Computed values

NaTl2CrCl6 (P-3m1), (10-10) surface, 6.0 Å film by r²SCAN+SOC (remark: doubtful: it includes the strain energy of another functional's geometry) => surface formation energy 0.10 J/m²
platinum palladium telluride (PtPd₃Te₈) (P3̄m1) by PET-OMat-S (machine-learned potential) => modulus of rigidity (Hill average) 26.13 GPa, VRH-averaged elastic modulus E 67.54 GPa, elastic constant C11 115.6 GPa, elastic constant C12 43.55 GPa, elastic constant C13 35.17 GPa, elastic constant C33 59.07 GPa